Simulation summary

Compound, Symmetry, Functional, Atomic volume [Å^3/atom]
GaO, F-43m, SevenNet-l3i5 (machine-learned potential), 13.8
SnZnAuTi, Pmmm, SG4, 17.0